r2SCAN+rVV10 predicts that the etch step *Al + *OH + HBr(g) → *Al-Br + H2O(g) (HBr turning OH into H2O) on OH/H-terminated AlN(10-10) (one OH per surface Al, one H per surface N) (computational cell spanning 0.93 nm² in the surface plane) (remark: the saddle covers only a later part of the step; the surface is metastable, as it has a lower form) has a Al-Br distance at the transition state (a bond that the reaction forms) of 2.53 Å, a O-H distance at the transition state (a bond that the reaction forms) of 0.97 Å, a scissile Br–H bond length in the transition structure of 2.31 Å and a scissile O–Al bond length in the transition structure of 2.58 Å.